Computed values

At the DFT-r2SCAN level, Co3Cr12Nb4NiTa4 (C2/m, #12) (remark: doubtful) shows an energy of mixing from TaNbCr3Co and TaNbCr3Ni in the P2/m structure of -0.124 meV/atom.